Computed values

| formula | space group | system | method | remark | result |
|---|---|---|---|---|---|
| TiO2 in its rutile form | - | (101) film strained 50% of the way to the lattice of MoO2, space group P1, the ideal rutile cell's axes, single domain at 0 K and fixed strain | DFT (LDA) | the same calculation in r2SCAN+rVV10 missed its lab check; its symmetry isn't settled; r2SCAN+rVV10 missed a lab check of how strain shifts anatase's soft mode; undoped rutile TiO2 comes out much too soft | out-of-plane induced polarization at 1 MV/cm (softer sense) 28.50 μC/cm²; energy stored per unit volume at a through-thickness field of 1 MV/cm of the softer polarity 10.93 J/cm³ |
| Al(CH3CH(CH2)CH3)2Cp adsorbed on Al-terminated γ-TiAl(110) | - | - | rev-vdW-DF2 | this method missed its lab check; some starts fell apart, so it may be short-lived | formation energy E_f with respect to Al(CH3CH(CH2)CH3)2Cp(g) -0.89 eV; formation energy E_f with respect to solid aluminum and gaseous CH4 and H2 10.00 eV |
| gas-phase reaction Ru(C2H5)Cp(CO) + Si(NH2)4 → RuH(NHSi(NH2)3)(C2H5)Cp(CO) | - | second reactant: a molecular model of an amino group; surface modeled: silicon nitride | PW6B95-D3(BJ)//ωB97X-D3(BJ) | not checked against measurements | enthalpy of activation at 298 K (singlet pathway, from separated reactants) 90.1 kJ mol⁻¹ |
| non-crystalline Ta2O5 with 4.7 surface OH groups per square nanometer | - | reaction [C2H3O2]* + HfCl4 → Cl* + [C2H3O2]HfCl3* at a full inhibitor layer of acetic acid (bound by AcOH + OH* → C2H3O2* + H2O; 3.9 per nm²), less one molecule per cell,, 1.27 nm² cell | optB88-vdW//r2SCAN+rVV10 | not checked against measurements; from a constrained structure, not a true saddle; one patch of a glass that a learned potential made; the slab has a lower form | saddle-point energy relative to the isolated reactants -1.78 eV; transition-state energy relative to the adsorbed state 0.21 eV |
| the Σ57 (558)[1-10] symmetric tilt grain boundary in bcc W | - | - | PBEsol + SOC + Landauer transport | the same calculation in r2SCAN missed its lab check | area-normalized resistance 1.30 fΩ m²; mean electron reflection probability 50.6 %; ballistic Landauer conductance per unit area 0.3882 ×10¹⁵ S/m² |
| amorphous SiO2 with 1.4 free OH per nm² | - | etch step (*O)3Si(OH) + HF(g) + H2O(g) → (*O)2SiF(OH) + *OH + H2O(g) (HF breaking the Si-O back bond, with H2O as the proton's relay), at the Si that starts bonded to O at 1.62, O at 1.63, O at 1.65 and O at 1.66 Å, whose 1.66 Å bond breaks, 1.45 nm² cell | HSE06-D3(BJ)//r2SCAN+rVV10 with a ωB97M-V cluster correction | not checked against measurements; a lower adsorbed state, with the proton already passed, may exist; one patch of a glass that a learned potential made; one site of one small amorphous model; the surface is metastable, as it has a lower form | E_coads (both molecules before reaction, negative when bound) -1.10 eV |
| amorphous multicomponent oxide with In, Ga and Zn cations in a mole ratio of 2:3:1 | - | O atom (bonded to 1 In and 2 Ga; 2.40 Å from the defect) at an O vacancy (charge 0; the missing O was bonded to 1 In and 2 Ga; nearest metals Ga at 1.5 Å, Ga at 1.5 Å, In at 2.3 Å, Ga at 2.7 Å and Ga at 3.5 Å) | HSE06 on r2SCAN geometries | such values missed their lab check; a learned potential made the glass | ¹⁷O quadrupole coupling constant (C_Q) 5.93 MHz |
| cubic BAs | F-43m | O_i, with the pure elements as reservoirs | rev-vdW-DF2 with HSE06 band edges | a lower state may be missing; not checked against measurements | defect formation energy at mid-gap -0.27 eV; q minimizing the formation energy E_f(q) at E_F = E_g/2 above the VBM 0.00 e |